{"compound": "Pt5Ag3", "space_group": "C2/m", "method": "r2SCAN", "states at Fermi level with spin-orbit coupling [per eV per atom]": 0.80}
{"compound": "Sc2IrGe2", "space_group": "No. 127", "method": "r2SCAN", "nearest neighbours (Ge–Ge) [Å]": 2.50, "nearest neighbours (Ir–Ge) [Å]": 2.51, "nearest neighbours (Sc–Ge) [Å]": 2.71}
{"compound": "Rb2LaCeO4", "space_group": "No. 10", "method": "r2SCAN+U", "nearest neighbours (Ce–O) [Å]": 2.43, "nearest neighbours (La–O) [Å]": 2.46, "nearest neighbours (Rb–O) [Å]": 2.97}
{"compound": "Am2OI3", "space_group": "No. 12", "method": "r2SCAN+rVV10", "resistivity times mean free path along worst axis [×10⁻¹⁶ Ω m²]": 442, "spin polarisation of current [%]": 100}